Relaxed structures from a DFT study of interstitial H at the coincidence interface of tetragonal MoSi2(110) with O-terminated α-quartz SiO2(0001)

They can include metastable forms and reference structures, such as a clean host or a free molecule. Learned potentials proposed many of the starting structures, and made any amorphous part.

A periodic cell (HMo47O84Si129), relaxed in r2SCAN with the first 48 atoms held:
261
Lattice="13.5521 0 0 6.7438 11.755 0 -0.2335 0.089 22.9267" pbc="T T T"
Si 16.516 5.208 0.252
Si 14.206 8.975 0.281
Si 16.353 10.419 0.336
Si 7.395 2.476 0.444
Si 11.933 5.32 0.374
Si 7.378 5.059 0.493
Si 9.69 6.48 0.521
Si 7.354 10.395 0.459
Si 11.919 10.469 0.474
Mo 9.691 11.632 0.635
Si 2.939 2.711 0.666
Mo 9.672 3.852 0.741
Mo 14.16 3.919 0.703
Mo 7.372 7.801 0.739
Mo 16.52 7.82 0.676
Mo 18.681 11.581 0.721
Si 5.207 1.284 0.845
Mo 5.17 3.839 0.82
Si 14.221 6.475 0.783
Mo 11.906 7.844 0.814
Mo 14.148 11.671 0.774
Si 9.551 1.259 0.918
Si 5.196 6.381 0.853
Si 9.777 9.135 0.862
Si 18.684 9.075 0.961
Si 13.561 1.619 1.105
Si 11.735 5.017 20.385
Si 16.52 6.663 20.63
Si 7.005 3.799 20.745
Si 12.997 10.16 20.708
Si 10.858 0.272 20.845
Si 2.146 1.629 20.866
O 11.549 3.495 20.899
Si 7.978 8.313 20.953
O 2.802 5.294 21.49
O 13.618 8.91 21.526
O 2.365 0.235 21.636
O 16.378 7.924 21.607
O 7.434 2.557 21.688
O 6.739 5.064 21.739
O 11.591 6.006 21.662
O 17.234 10.795 21.851
O 12.468 11.173 21.883
O 11.331 1.356 22
O 8.478 7.139 22.009
O 7.2 9.367 21.969
O 1.94 2.75 22.056
Si 11.523 3.014 22.494
Si 4.03 0.563 2.942
Mo 1.801 1.885 2.884
Si 8.576 3.206 2.91
Si 13.05 3.308 2.926
Si 6.304 4.483 2.927
Si 10.807 4.503 2.855
Si 15.311 4.53 2.895
Mo 8.557 5.828 2.937
Si 10.821 7.131 2.94
Si 15.356 7.148 2.92
Si 8.514 8.411 2.935
Si 13.061 8.454 2.913
Si 8.551 11.036 2.891
Si 13.071 11.021 2.903
Si 17.549 11.035 2.887
Si 8.534 0.553 3.007
Mo 6.289 1.893 3.01
Mo 10.834 1.873 2.987
Si 4.049 3.231 2.964
Mo 4.037 5.832 3.01
Mo 13.074 5.842 2.96
Si 6.312 7.117 2.977
Si 17.536 8.422 3.019
Mo 6.297 9.727 3.014
Mo 10.787 9.745 3.019
Mo 15.327 9.729 3.005
Si 13.071 0.472 3.066
Si 5.189 1.248 5.188
Si 0.672 1.26 5.209
Si 9.718 1.258 5.204
Si 2.894 2.548 5.189
Si 7.436 2.553 5.223
Si 11.942 2.557 5.217
Mo 14.203 3.848 5.193
Mo 5.166 3.861 5.226
Mo 9.694 3.859 5.21
Si 7.444 5.167 5.192
Si 11.943 5.168 5.206
Si 16.452 5.172 5.225
Si 5.149 6.465 5.211
Si 9.663 6.452 5.178
Si 14.179 6.467 5.181
Mo 7.421 7.767 5.235
Mo 11.935 7.769 5.218
Mo 16.45 7.771 5.249
Si 5.166 9.085 5.234
Si 9.679 9.084 5.202
Si 14.202 9.093 5.189
Si 7.408 10.366 5.248
Si 11.929 10.384 5.225
Si 16.433 10.376 5.209
Mo 9.649 11.712 5.205
Mo 14.182 11.698 5.234
Mo 18.702 11.693 5.238
Si 4.036 0.58 7.424
Si 10.806 7.112 7.447
Si 15.324 7.14 7.45
Si 8.571 0.612 7.464
Si 13.061 0.608 7.466
Mo 1.772 1.904 7.458
Mo 6.306 1.899 7.465
Mo 10.82 1.918 7.473
Si 4.052 3.218 7.46
Si 8.581 3.214 7.504
Si 13.064 3.203 7.532
Si 6.294 4.507 7.481
Si 10.817 4.486 7.528
Si 15.321 4.5 7.521
Mo 4.022 5.827 7.472
Mo 8.553 5.796 7.483
Mo 13.08 5.806 7.48
Si 6.294 7.129 7.496
Si 8.542 8.41 7.492
Si 13.059 8.434 7.473
Si 17.609 8.455 7.545
Mo 6.28 9.719 7.481
Mo 10.794 9.729 7.457
Mo 15.311 9.75 7.479
Si 8.521 11.028 7.47
Si 17.586 11.046 7.499
Si 13.051 11.052 7.5
Si 5.124 1.267 9.642
Mo 5.145 3.866 9.613
Mo 9.587 11.667 9.641
Si 9.786 1.275 9.732
Si 14.144 1.26 9.676
Si 2.927 2.455 9.651
Si 7.373 2.572 9.737
Si 7.456 5.104 9.731
Si 9.713 6.439 9.693
Si 5.131 6.505 9.719
Si 14.196 6.477 9.699
Mo 7.445 7.729 9.737
Mo 11.961 7.758 9.656
Mo 16.435 7.838 9.701
Si 9.742 9.038 9.738
Si 7.408 10.301 9.71
Si 16.394 10.448 9.703
Mo 14.129 11.742 9.696
Mo 18.702 11.69 9.675
Mo 14.296 3.817 9.792
Mo 9.735 3.857 9.78
Si 12.041 5.089 9.753
Si 2.964 5.243 9.753
Si 14.185 9.148 9.768
Si 11.847 10.38 9.752
Mo 5.151 9.205 10.418
Mo 11.951 2.525 10.791
H 18.781 10.819 11.31
Si 6.763 0.551 11.924
O 10.061 3.677 11.935
Si 15.631 3.953 11.858
Si 7.647 6.717 11.921
Si 8.94 11.37 11.905
Si 12.305 7.587 11.978
Si 16.607 8.643 11.972
O 3.529 3.248 12.327
O 5.421 1.301 12.518
O 12.493 2.001 12.591
O 18.223 8.695 12.574
O 0.858 0.063 12.721
O 8.786 5.874 12.725
O 13.599 6.986 12.768
O 9.608 10.222 12.827
O 6.35 6.627 12.949
O 15.781 9.65 12.934
O 15.315 4.936 13.12
O 7.655 0.226 13.245
Si 9.447 4.447 13.213
O 11.343 8.138 13.163
Si 4.511 2.392 13.322
Si 13.385 1.038 13.538
Si 5.564 7.842 13.672
Si 14.363 6.037 13.836
Si 10.465 9.316 13.835
O 8.242 3.631 14.004
Si 15.239 10.785 13.953
O 5.56 3.367 14.068
O 3.506 1.597 14.316
O 10.626 4.82 14.273
O 6.689 8.815 14.312
O 12.385 0.129 14.441
O 14.386 1.88 14.518
O 11.514 10.308 14.556
O 13.243 5.284 14.705
O 15.358 6.973 14.71
O 4.485 7.276 14.713
O 16.499 11.442 14.68
O 9.383 8.583 14.774
O 14.193 10.066 14.945
Si 6.92 3.543 14.955
Si 2.244 1.835 15.322
Si 11.773 5.112 15.368
Si 7.899 8.701 15.4
Si 17.877 11.756 15.455
Si 16.702 7.083 15.613
Si 12.733 10.242 15.623
O 6.731 4.912 15.799
O 7.008 2.286 15.986
O 2.429 3.271 16.012
O 10.906 1.393 16.235
O 11.423 6.482 16.166
O 7.657 7.364 16.233
O 7.864 10.019 16.308
O 2.29 0.637 16.404
O 11.897 3.861 16.382
O 3.354 5.722 16.439
O 12.688 11.626 16.436
O 12.494 8.94 16.518
O 18.148 10.53 16.482
O 16.558 8.381 16.562
Si 7.274 5.958 16.902
Si 6.57 1.198 17.109
Si 2.694 4.412 17.116
Si 11.324 2.603 17.212
Si 11.96 7.59 17.216
Si 8.489 11.141 17.275
Si 17.358 9.487 17.446
O 8.625 5.346 17.537
O 14.819 4.831 17.745
O 7.922 0.757 17.897
O 10.004 3.104 18.008
O 6.108 6.282 17.975
O 13.242 6.998 17.991
O 5.408 1.781 18.077
O 12.481 2.052 18.203
O 3.74 3.857 18.201
O 10.722 8.046 18.164
O 9.704 10.521 18.156
O 7.262 11.634 18.188
O 4.916 8.707 18.338
O 16.256 10.333 18.291
Si 9.355 4.442 18.652
Si 14.174 5.926 18.753
Si 5.562 7.382 19.04
Si 15.339 11.498 18.964
Si 13.249 0.934 19.081
Si 4.544 2.751 19.055
Si 10.35 9.339 19.072
O 10.565 5.311 19.299
O 15.385 6.704 19.467
O 8.223 4.052 19.724
O 13.215 5.131 19.768
O 11.718 9.816 19.776
O 14.137 10.838 19.799
O 9.574 0.617 19.936
O 3.442 1.938 19.927
O 4.434 6.673 19.927
O 6.866 7.811 19.912
O 18.898 11.81 19.91
O 0.764 1.68 20.029
O 5.61 3.505 19.995
O 9.245 8.916 20.182

A periodic cell (HMo47O84Si129), relaxed in r2SCAN with the first 48 atoms held:
261
Lattice="13.5521 0 0 6.7438 11.755 0 -0.2335 0.089 22.9267" pbc="T T T"
Si 16.516 5.208 0.252
Si 14.206 8.975 0.281
Si 16.353 10.419 0.336
Si 7.395 2.476 0.444
Si 11.933 5.32 0.374
Si 7.378 5.059 0.493
Si 9.69 6.48 0.521
Si 7.354 10.395 0.459
Si 11.919 10.469 0.474
Mo 9.691 11.632 0.635
Si 2.939 2.711 0.666
Mo 9.672 3.852 0.741
Mo 14.16 3.919 0.703
Mo 7.372 7.801 0.739
Mo 16.52 7.82 0.676
Mo 18.681 11.581 0.721
Si 5.207 1.284 0.845
Mo 5.17 3.839 0.82
Si 14.221 6.475 0.783
Mo 11.906 7.844 0.814
Mo 14.148 11.671 0.774
Si 9.551 1.259 0.918
Si 5.196 6.381 0.853
Si 9.777 9.135 0.862
Si 18.684 9.075 0.961
Si 13.561 1.619 1.105
Si 11.735 5.017 20.385
Si 16.52 6.663 20.63
Si 7.005 3.799 20.745
Si 12.997 10.16 20.708
Si 10.858 0.272 20.845
Si 2.146 1.629 20.866
O 11.549 3.495 20.899
Si 7.978 8.313 20.953
O 2.802 5.294 21.49
O 13.618 8.91 21.526
O 2.365 0.235 21.636
O 16.378 7.924 21.607
O 7.434 2.557 21.688
O 6.739 5.064 21.739
O 11.591 6.006 21.662
O 17.234 10.795 21.851
O 12.468 11.173 21.883
O 11.331 1.356 22
O 8.478 7.139 22.009
O 7.2 9.367 21.969
O 1.94 2.75 22.056
Si 11.523 3.014 22.494
Si 4.028 0.563 2.942
Mo 1.799 1.884 2.886
Si 8.575 3.206 2.909
Si 13.048 3.308 2.925
Si 6.302 4.482 2.928
Si 10.804 4.503 2.855
Si 15.309 4.529 2.895
Mo 8.553 5.83 2.943
Si 10.819 7.131 2.939
Si 15.352 7.146 2.917
Si 8.513 8.409 2.933
Si 13.059 8.453 2.912
Si 8.551 11.037 2.887
Si 13.069 11.02 2.9
Si 17.548 11.034 2.885
Si 8.531 0.553 3.005
Mo 6.287 1.893 3.011
Mo 10.832 1.871 2.987
Si 4.048 3.229 2.964
Mo 4.036 5.83 3.014
Mo 13.073 5.841 2.962
Si 6.311 7.116 2.976
Si 17.532 8.419 3.017
Mo 6.296 9.725 3.014
Mo 10.784 9.745 3.021
Mo 15.325 9.728 3.009
Si 13.067 0.472 3.066
Si 5.186 1.247 5.188
Si 0.669 1.258 5.209
Si 9.715 1.259 5.203
Si 2.891 2.546 5.187
Si 7.433 2.553 5.221
Si 11.937 2.556 5.209
Mo 14.2 3.843 5.197
Mo 5.165 3.858 5.23
Mo 9.689 3.862 5.209
Si 7.441 5.163 5.195
Si 11.94 5.167 5.208
Si 16.449 5.166 5.231
Si 9.659 6.449 5.179
Si 5.146 6.457 5.209
Si 14.174 6.463 5.182
Mo 7.413 7.772 5.249
Mo 11.931 7.77 5.221
Si 5.161 9.083 5.228
Si 9.677 9.083 5.202
Si 14.197 9.094 5.191
Si 7.411 10.371 5.22
Si 11.927 10.382 5.221
Si 16.426 10.379 5.203
Mo 9.646 11.71 5.211
Mo 14.175 11.698 5.231
Mo 18.705 11.682 5.242
Mo 16.446 7.768 5.251
Si 4.032 0.577 7.426
Si 8.556 0.612 7.447
Mo 10.804 1.911 7.447
Si 10.813 7.11 7.441
Si 13.053 0.615 7.473
Mo 1.766 1.897 7.46
Mo 6.301 1.897 7.471
Si 4.046 3.213 7.463
Si 8.579 3.215 7.503
Si 13.059 3.199 7.518
Si 6.291 4.497 7.491
Si 10.818 4.48 7.539
Si 15.315 4.495 7.532
Mo 4.023 5.81 7.479
Mo 8.55 5.795 7.494
Mo 13.071 5.798 7.479
Si 6.286 7.094 7.508
Si 15.31 7.129 7.466
Si 8.557 8.402 7.482
Si 13.059 8.431 7.475
Si 17.555 8.428 7.481
Mo 6.263 9.713 7.512
Mo 10.789 9.727 7.462
Mo 15.304 9.762 7.485
Si 8.519 11.027 7.481
Si 13.046 11.05 7.498
Si 17.559 11.06 7.512
Si 5.119 1.258 9.646
Mo 5.138 3.849 9.623
Si 0.613 1.272 9.691
Si 9.73 1.316 9.665
Si 2.919 2.453 9.654
Si 7.467 5.098 9.747
Si 9.76 6.43 9.665
Si 14.19 6.472 9.708
Mo 7.453 7.733 9.737
Mo 11.962 7.756 9.657
Mo 16.436 7.84 9.683
Si 9.736 9.04 9.742
Mo 9.589 11.663 9.651
Mo 14.128 11.744 9.695
Mo 18.704 11.746 9.719
Si 7.363 2.574 9.751
Mo 14.288 3.807 9.789
Mo 9.745 3.855 9.792
Si 12.055 5.078 9.788
Si 2.933 5.24 9.766
Si 5.12 6.432 9.773
Mo 5.191 9.106 9.807
Si 14.184 9.14 9.759
Si 7.405 10.357 9.826
Si 11.845 10.369 9.759
Si 16.375 10.484 9.755
Mo 11.963 2.459 10.845
H 11.654 0.657 11.351
Si 15.663 3.98 11.844
Si 6.767 0.569 11.923
O 10.036 3.657 11.949
Si 7.672 6.726 11.934
Si 16.692 8.74 11.914
Si 8.948 11.452 11.934
Si 12.31 7.61 11.981
O 3.543 3.256 12.336
O 5.428 1.311 12.527
O 18.19 8.797 12.632
O 0.879 0.22 12.722
O 12.611 2.259 12.704
O 8.783 5.869 12.75
O 13.589 7.008 12.79
O 6.352 6.713 12.919
O 15.747 9.666 12.862
O 9.582 10.306 12.879
O 15.312 4.949 13.105
O 11.337 8.206 13.133
O 7.678 0.255 13.232
Si 9.454 4.441 13.23
Si 4.524 2.406 13.335
Si 13.414 1.169 13.587
Si 5.548 7.916 13.661
Si 14.375 6.051 13.839
Si 10.455 9.359 13.839
Si 15.247 10.789 13.919
O 8.259 3.633 14.035
O 5.575 3.386 14.073
O 3.525 1.607 14.33
O 10.648 4.827 14.267
O 6.687 8.864 14.321
O 12.377 0.221 14.41
O 14.412 1.912 14.638
O 11.506 10.332 14.581
O 16.521 11.42 14.649
O 13.266 5.295 14.72
O 15.389 6.979 14.7
O 4.522 7.272 14.719
O 9.379 8.584 14.75
O 14.193 10.078 14.911
Si 6.927 3.563 14.971
Si 2.298 1.865 15.376
Si 11.791 5.117 15.367
Si 7.903 8.735 15.396
Si 17.883 11.787 15.432
Si 16.729 7.113 15.607
Si 12.748 10.253 15.62
O 6.742 4.943 15.796
O 7.003 2.31 16.004
O 2.523 3.312 16.026
O 10.874 1.413 16.223
O 11.434 6.491 16.158
O 7.658 7.407 16.247
O 7.909 10.069 16.283
O 11.904 3.867 16.383
O 12.716 11.632 16.442
O 2.359 0.68 16.471
O 3.367 5.78 16.483
O 16.575 8.434 16.525
O 12.52 8.945 16.512
O 18.177 10.571 16.469
Si 7.277 5.993 16.901
Si 6.566 1.215 17.119
Si 2.72 4.456 17.139
Si 11.314 2.612 17.206
Si 11.97 7.599 17.209
Si 8.515 11.167 17.289
Si 17.373 9.526 17.425
O 8.623 5.377 17.544
O 14.822 4.838 17.74
O 7.911 0.791 17.925
O 9.998 3.124 18
O 6.104 6.305 17.97
O 13.243 7.004 17.994
O 5.384 1.796 18.065
O 12.465 2.046 18.198
O 3.744 3.904 18.247
O 10.728 8.056 18.151
O 9.707 10.526 18.18
O 7.266 11.645 18.182
O 4.913 8.731 18.329
O 16.264 10.37 18.267
Si 9.35 4.459 18.651
Si 14.173 5.927 18.752
Si 5.556 7.404 19.034
Si 15.338 11.512 18.966
Si 13.246 0.937 19.078
Si 4.537 2.762 19.061
Si 10.353 9.335 19.076
O 10.562 5.319 19.305
O 15.383 6.703 19.471
O 8.217 4.059 19.719
O 13.213 5.127 19.763
O 11.721 9.81 19.779
O 14.142 10.831 19.797
O 9.571 0.623 19.945
O 3.437 1.939 19.924
O 4.432 6.69 19.922
O 6.862 7.826 19.91
O 18.898 11.809 19.908
O 0.76 1.681 20.031
O 5.61 3.494 20.007
O 9.253 8.903 20.186

A periodic cell (HMo47O84Si129), relaxed in r2SCAN with the first 48 atoms held:
261
Lattice="13.5521 0 0 6.7438 11.755 0 -0.2335 0.089 22.9267" pbc="T T T"
Si 16.516 5.208 0.252
Si 14.206 8.975 0.281
Si 16.353 10.419 0.336
Si 7.395 2.476 0.444
Si 11.933 5.32 0.374
Si 7.378 5.059 0.493
Si 9.69 6.48 0.521
Si 7.354 10.395 0.459
Si 11.919 10.469 0.474
Mo 9.691 11.632 0.635
Si 2.939 2.711 0.666
Mo 9.672 3.852 0.741
Mo 14.16 3.919 0.703
Mo 7.372 7.801 0.739
Mo 16.52 7.82 0.676
Mo 18.681 11.581 0.721
Si 5.207 1.284 0.845
Mo 5.17 3.839 0.82
Si 14.221 6.475 0.783
Mo 11.906 7.844 0.814
Mo 14.148 11.671 0.774
Si 9.551 1.259 0.918
Si 5.196 6.381 0.853
Si 9.777 9.135 0.862
Si 18.684 9.075 0.961
Si 13.561 1.619 1.105
Si 11.735 5.017 20.385
Si 16.52 6.663 20.63
Si 7.005 3.799 20.745
Si 12.997 10.16 20.708
Si 10.858 0.272 20.845
Si 2.146 1.629 20.866
O 11.549 3.495 20.899
Si 7.978 8.313 20.953
O 2.802 5.294 21.49
O 13.618 8.91 21.526
O 2.365 0.235 21.636
O 16.378 7.924 21.607
O 7.434 2.557 21.688
O 6.739 5.064 21.739
O 11.591 6.006 21.662
O 17.234 10.795 21.851
O 12.468 11.173 21.883
O 11.331 1.356 22
O 8.478 7.139 22.009
O 7.2 9.367 21.969
O 1.94 2.75 22.056
Si 11.523 3.014 22.494
Si 4.028 0.564 2.944
Mo 1.798 1.886 2.882
Si 8.574 3.207 2.911
Si 13.047 3.308 2.927
Si 6.302 4.484 2.929
Si 10.805 4.504 2.857
Si 15.309 4.53 2.897
Mo 8.555 5.829 2.937
Si 10.819 7.132 2.941
Si 15.353 7.149 2.919
Si 8.514 8.413 2.936
Si 13.058 8.455 2.915
Si 8.549 11.038 2.892
Si 13.068 11.023 2.903
Si 17.548 11.037 2.888
Si 8.533 0.555 3.007
Mo 6.288 1.895 3.009
Mo 10.833 1.875 2.985
Si 4.046 3.231 2.965
Mo 4.034 5.833 3.007
Mo 13.071 5.842 2.958
Si 6.31 7.118 2.976
Si 17.535 8.423 3.017
Mo 6.296 9.73 3.013
Mo 10.785 9.746 3.018
Mo 15.325 9.731 3.001
Si 13.072 0.474 3.067
Si 5.184 1.249 5.188
Si 0.667 1.258 5.215
Si 9.714 1.261 5.206
Si 2.889 2.549 5.192
Si 7.433 2.556 5.224
Si 11.939 2.561 5.219
Mo 14.199 3.848 5.191
Mo 5.164 3.861 5.223
Mo 9.69 3.862 5.209
Si 7.44 5.168 5.195
Si 11.941 5.171 5.213
Si 16.447 5.171 5.224
Si 5.145 6.465 5.209
Si 9.662 6.454 5.182
Si 14.176 6.469 5.18
Mo 7.419 7.767 5.231
Mo 11.931 7.77 5.216
Mo 16.447 7.773 5.238
Si 5.163 9.087 5.233
Si 9.675 9.085 5.205
Si 14.198 9.097 5.19
Si 11.925 10.385 5.226
Si 16.43 10.381 5.208
Mo 9.646 11.712 5.204
Mo 14.176 11.703 5.227
Mo 18.698 11.696 5.236
Si 7.407 10.367 5.252
Si 4.03 0.577 7.424
Si 15.322 7.148 7.441
Si 8.567 0.615 7.465
Si 13.05 0.598 7.476
Mo 1.767 1.901 7.457
Mo 6.3 1.902 7.462
Mo 10.812 1.93 7.466
Si 4.044 3.219 7.462
Si 8.577 3.216 7.507
Si 13.061 3.201 7.537
Si 6.288 4.506 7.484
Si 10.814 4.49 7.537
Si 15.318 4.501 7.523
Mo 4.019 5.816 7.461
Mo 8.55 5.799 7.487
Mo 13.079 5.81 7.479
Si 6.284 7.127 7.49
Si 10.808 7.115 7.454
Si 8.536 8.411 7.494
Si 13.059 8.436 7.477
Si 17.601 8.47 7.52
Mo 6.276 9.718 7.469
Mo 10.79 9.728 7.456
Mo 15.301 9.767 7.46
Si 8.512 11.022 7.487
Si 13.05 11.051 7.499
Si 17.581 11.052 7.507
Si 5.117 1.258 9.639
Mo 5.136 3.858 9.618
Mo 16.491 7.885 9.637
Mo 9.586 11.661 9.644
Si 14.137 1.248 9.679
Si 9.798 1.269 9.733
Si 2.921 2.446 9.654
Si 7.366 2.567 9.733
Si 7.449 5.107 9.737
Si 9.716 6.445 9.697
Si 5.127 6.481 9.718
Si 14.223 6.503 9.701
Mo 7.417 7.731 9.729
Mo 11.97 7.755 9.666
Si 9.725 9.041 9.732
Si 16.417 10.466 9.732
Mo 14.124 11.746 9.691
Mo 18.704 11.663 9.665
Mo 14.3 3.811 9.793
Mo 9.729 3.857 9.796
Si 12.05 5.081 9.759
Si 2.947 5.273 9.754
Si 14.215 9.155 9.756
Si 7.345 10.318 9.766
Si 11.851 10.371 9.755
Mo 5.119 9.102 10.41
Mo 11.966 2.489 10.791
Si 6.759 0.556 11.925
O 10.014 3.704 11.936
Si 15.629 3.968 11.865
Si 7.582 6.734 11.926
Si 8.942 11.36 11.913
Si 12.338 7.592 11.994
Si 16.598 8.473 12.084
O 3.529 3.26 12.322
O 5.422 1.319 12.514
O 18.278 8.817 12.544
O 12.5 1.985 12.593
O 0.87 0.056 12.745
O 8.715 5.887 12.733
O 13.647 7.02 12.79
H 16.403 7.237 12.843
O 15.746 9.655 12.837
O 9.615 10.202 12.82
O 6.29 6.669 12.961
O 15.307 4.934 13.14
O 7.647 0.222 13.241
Si 9.391 4.463 13.214
O 11.358 8.125 13.173
Si 4.5 2.397 13.323
Si 13.391 1.031 13.554
Si 5.545 7.919 13.678
Si 10.479 9.31 13.835
Si 14.35 6.027 13.87
Si 15.244 10.755 13.899
O 8.2 3.625 13.994
O 5.528 3.374 14.09
O 3.49 1.593 14.303
O 10.553 4.838 14.288
O 6.71 8.844 14.316
O 12.39 0.13 14.46
O 14.38 1.889 14.531
O 11.529 10.316 14.538
O 13.175 5.254 14.642
O 16.513 11.403 14.63
O 4.449 7.397 14.732
O 9.402 8.587 14.786
O 15.285 6.893 14.87
O 14.207 10.045 14.915
Si 6.894 3.543 14.965
Si 2.243 1.845 15.325
Si 11.731 5.097 15.356
Si 7.914 8.707 15.407
Si 17.862 11.733 15.446
Si 12.753 10.23 15.601
Si 16.694 7.086 15.654
O 6.722 4.912 15.809
O 6.992 2.284 15.991
O 2.442 3.285 16.005
O 10.87 1.358 16.245
O 11.421 6.461 16.181
O 7.661 7.362 16.225
O 11.868 3.829 16.348
O 7.883 10.017 16.325
O 2.293 0.649 16.411
O 3.44 5.713 16.442
O 12.713 11.605 16.433
O 12.495 8.922 16.485
O 18.129 10.501 16.468
O 16.524 8.359 16.633
Si 7.275 5.963 16.902
Si 6.568 1.187 17.11
Si 2.721 4.426 17.109
Si 11.304 2.582 17.202
Si 11.958 7.588 17.209
Si 8.497 11.151 17.283
O 8.624 5.346 17.537
Si 17.349 9.483 17.465
O 14.843 4.87 17.719
O 7.923 0.767 17.906
O 9.998 3.1 18.009
O 6.113 6.292 17.977
O 13.235 7.012 18.002
O 5.399 1.76 18.077
O 10.719 8.06 18.15
O 12.473 2.047 18.19
O 3.737 3.844 18.207
O 9.711 10.541 18.172
O 7.262 11.639 18.187
O 16.266 10.35 18.311
O 4.922 8.719 18.354
Si 9.354 4.442 18.652
Si 14.174 5.934 18.747
Si 5.562 7.386 19.044
Si 15.339 11.51 18.973
Si 13.246 0.939 19.077
Si 4.546 2.739 19.055
Si 10.35 9.344 19.07
O 10.563 5.311 19.301
O 15.377 6.709 19.478
O 8.224 4.055 19.727
O 13.212 5.123 19.752
O 11.72 9.811 19.779
O 14.136 10.844 19.803
O 9.569 0.629 19.949
O 3.446 1.932 19.935
O 4.432 6.67 19.924
O 6.863 7.807 19.92
O 18.896 11.814 19.907
O 0.763 1.684 20.027
O 5.614 3.496 19.99
O 9.244 8.914 20.178
